{"formula": "K4Bi3SbS4Se4", "sg": "Cm, monoclinic", "xc": "DFT-PBEsol", "average bond length from Bi to its 6 closest atoms [Å]": 2.892, "average bond length from Sb to its 6 closest atoms [Å]": 2.843}